First-principles data

crystal	symmetry	theory	mean electron effective mass [m_e]	lab value
tetragonal CuMgP	P4/nmm	r2SCAN	0.49	-
monoclinic MnYNa2O4	C2/c	r2SCAN+U	7.90	-
K2MgSnS4	I-4	r2SCAN+rVV10	0.47	-
monoclinic ThTl2Br6	P2_1/c	r2SCAN+rVV10	8.20	-
monoclinic V5Mn7O16	P2_1/c	r2SCAN+U	2.20	-
rhombohedral FeLa2LiO6	R-3	r2SCAN+U	2.50	-
antifluorite PbMg2	-	r2SCAN	0.25	electron mass 0.04 m_e
C6H14S2Te	P-1	r2SCAN+rVV10	1.30	-
Ca4MnN4	Pnma	r2SCAN	11.00	-
orthorhombic ZnCaOS	Pnma	r2SCAN	0.32	-
monoclinic PdSrIO6	C2	r2SCAN	4.90	-
monoclinic Ge7F16	Cc	r2SCAN+rVV10	2.60	-
orthorhombic AlLiRb2P2	Ibam	r2SCAN+rVV10	0.52	-
monoclinic MnSrSi2O6	C2/c	r2SCAN+U	0.43	-
monoclinic CrBrCl2	C2/m	r2SCAN+U+rVV10	2.70	-
Tl2ErInI6	R3	r2SCAN+rVV10	1.70	-